Task: estimate the PBEsol result for Ni3Bi2S2 (C2/m) (r2SCAN structure, axes c < b < a).
Answer: average carrier speed at the Fermi level 5.69 ×10⁵ m/s